Within PBEsol, Ti substituting for Ga in β-GaSe in P63/mmc (1 in 16) (remark: doubtful: it includes the strain energy of another functional's geometry) is found to have a substitutional energy of 0.64 eV.

Li<sub>i</sub><sup>×</sup> in orthorhombic Ru1 Si1 Ti1 in Pnma (24-atom cell, from the pure elements) was studied in rSCAN (remark: doubtful: it includes the strain energy of another functional's geometry), where its formation enthalpy equals 2.28 eV.

the triclinic Ca3 Rh1 Sr1 (001) surface in P-1 (7.0 Å film) was studied in PBEsol, where its density of states N(E) averaged over approximately E<sub>F</sub> ± 0.2 eV equals 0.774 states/eV per atom.

Within r²SCAN+rVV10, the orthorhombic La2 O5 Sn1 (100) surface in Pbam (9.8 Å film) is found to have a calculated lowest direct bandgap of 2.745 eV.